HISS gives the (10-11) facet of Y<sub>2</sub>Ni<sub>2</sub>Se (R-3m, rhombohedral) (film 13.4 angstroms in thickness) a magnetic moment of 0.08 μB/atom.

LDA gives K<sub>2</sub>NiCl<sub>5</sub> (I4mm, tetragonal) a magnetic moment of 0.12 μB/atom.